{"formula": "amorphous HfO2 with 6.7 OH per 100 Å², then with 3.3 OH per 100 Å² replaced by Cl", "case": "recoil ejection of Hf from the surface, kick along the outward normal to the Hf atom, which has 5 Hf-O and 2 Hf-Cl bonds to the surface and lies 3.39 Å below the highest atom, 1.19 nm² cell at 0 K, one trajectory after a recoil of 15.57 eV, the departing fragment being the kicked atoms with any ligands that hung on them, less any that have broken away", "xc": "r²SCAN molecular dynamics", "remark": "may be off, as the trajectory didn't conserve energy well; a learned potential made the glass", "kinetic energy of the departing fragment along the normal (at 166.49 fs) [eV]": 1.30, "kinetic energy of the departing fragment along the normal (at 210.94 fs) [eV]": 1.24, "kinetic energy of the departing fragment along the normal (at 257.84 fs) [eV]": 1.34, "kinetic energy of the departing fragment along the normal (at 309.67 fs) [eV]": 0.56, "kinetic energy of the departing fragment along the normal (at 404.06 fs) [eV]": 0.28, "kinetic energy of the departing fragment along the normal (at 458.55 fs) [eV]": 1.42}
{"formula": "fluorinated (1-102) surface of α-Al2O3, with 8.2 terminal and 8.2 bridging F per nm²", "case": "recoil ejection of AlF from the surface, outward-normal kick to the whole AlF group incl. shared ligands, 5 Al-O and 2 F-Al bonds to the surface, Al 3.19 Å below the highest atom, 1.22 nm² cell, 0 K, one trajectory, 21.16 eV recoil, departing fragment = kicked atoms plus ligands that stayed on them, minus any that broke away", "xc": "r²SCAN molecular dynamics", "kinetic energy of the departing fragment along the normal (at 5.82 fs) [eV]": 18.25, "kinetic energy of the departing fragment along the normal (at 12.35 fs) [eV]": 12.91, "kinetic energy of the departing fragment along the normal (at 20 fs) [eV]": 8.79, "kinetic energy of the departing fragment along the normal (at 28.07 fs) [eV]": 6.96, "kinetic energy of the departing fragment along the normal (at 37.5 fs) [eV]": 6.11, "kinetic energy of the departing fragment along the normal (at 47.71 fs) [eV]": 5.14}